Calculations on CoNi2Al8 in P-1 with MACE-MPA-0 (machine-learned potential) yield a VRH shear modulus G of 50.47 GPa, an E_VRH of 129.5 GPa, a Poisson's ratio νH in the Hill approximation of 0.283, a polycrystalline longitudinal elastic wave velocity vl of 6.511 km s⁻¹, a S-wave velocity of the polycrystalline material of 3.582 km s⁻¹ and a Debye temperature from elastic constants of 481.4 K.
Calculations on Co₃Pd₂Si₅ in #123 (constrained to the Co₃Ni₂Si₅ lattice) with PET-OMat-S (machine-learned potential) yield a VRH shear modulus G of 50.38 GPa, an E_VRH of 143.0 GPa, a C11 of 323.3 GPa, a C12 of 294.2 GPa, a C13 of 261.1 GPa and a C33 of 388.7 GPa.
Calculations on Ba3TaTi2O9 in P-3m1 with MACE-MPA-0 (machine-learned potential) yield a VRH shear modulus G of 90.57 GPa, an E_VRH of 227.8 GPa, a C11 of 282.9 GPa, a C12 of 97.68 GPa, a C13 of 88.25 GPa and a C33 of 293.6 GPa.
Calculations on AuZn₅ in #189 with PET-MAD-S 1.6 (machine-learned potential) yield a VRH shear modulus G of 35.47 GPa, an E_VRH of 94.20 GPa, a relative total energy (Cmmm phase taken as zero) of -32.22 meV per atom, a Poisson's ratio νH in the Hill approximation of 0.328, a polycrystalline longitudinal elastic wave velocity vl of 3.733 km s⁻¹ and a S-wave velocity of the polycrystalline material of 1.889 km s⁻¹.
Calculations on Gd₂MoO₆ in #121 with PET-OMat-S (machine-learned potential) yield a VRH shear modulus G of 40.13 GPa, an E_VRH of 107.7 GPa, a C11 of 145.1 GPa, a C12 of 95.74 GPa, a C13 of 87.53 GPa and a C33 of 196.0 GPa.
Calculations on FeCo₃Ge in #63 with SevenNet-l3i5 (machine-learned potential) yield a VRH shear modulus G of 50.27 GPa, an E_VRH of 140.0 GPa, a Poisson's ratio νH in the Hill approximation of 0.393, a polycrystalline longitudinal elastic wave velocity vl of 5.681 km s⁻¹, a S-wave velocity of the polycrystalline material of 2.389 km s⁻¹ and a Debye temperature from elastic constants of 356.2 K.
Calculations on Ba₂HgMoO₆ in #225 with MACE-MPA-0 (machine-learned potential) yield a VRH shear modulus G of 31.46 GPa, an E_VRH of 85.74 GPa, a C11 of 138.9 GPa, a C12 of 86.81 GPa, a C44 of 35.69 GPa and a Poisson's ratio νH in the Hill approximation of 0.363.
With PET-OMat-S (machine-learned potential), we obtain for ZrRh4Au4 in I4/mmm a VRH shear modulus G of 69.75 GPa, an E_VRH of 185.6 GPa, a C11 of 274.0 GPa, a C12 of 124.4 GPa, a C13 of 153.1 GPa and a C33 of 236.5 GPa.
Calculations on HfTi₃WC₅ in #160 with PET-OMat-S (machine-learned potential) yield a VRH shear modulus G of 179.3 GPa, an E_VRH of 438.7 GPa, a C11 of 501.1 GPa, a C12 of 143.9 GPa, a C13 of 153.5 GPa and a C33 of 471.5 GPa.
With LDA, we obtain for RbLiZnTe₂ in #119 (constrained to the KLiZnTe₂ lattice) a VRH shear modulus G of 19.21 GPa, an E_VRH of 48.95 GPa, a C11 of 73.93 GPa, a C12 of 15.39 GPa and a C13 of 23.15 GPa.
Calculations on W₃Hf₂Ta₃C₈ in #10 with MACE-MPA-0 (machine-learned potential) yield a VRH shear modulus G of 188.9 GPa, an E_VRH of 482.7 GPa, a Poisson's ratio νH in the Hill approximation of 0.278, a polycrystalline longitudinal elastic wave velocity vl of 6.521 km s⁻¹, a S-wave velocity of the polycrystalline material of 3.616 km s⁻¹ and a Debye temperature from elastic constants of 537.3 K.
Calculations on Mg2GeO4 in Fd-3m with SevenNet-0 (machine-learned potential) yield a VRH shear modulus G of 88.72 GPa, an E_VRH of 224.2 GPa, a C11 of 254.9 GPa, a C12 of 109.7 GPa, a C44 of 101.4 GPa and a Poisson's ratio νH in the Hill approximation of 0.264. In the lab, Mg2GeO4 (Fd-3m) shows a shear modulus of 110 GPa (spinel, single crystal, 298 K), a C11 of 300 GPa (spinel, single crystal, 298 K), a C12 of 118 GPa (spinel, single crystal, 298 K) and a C44 of 126 GPa (spinel, single crystal, 298 K).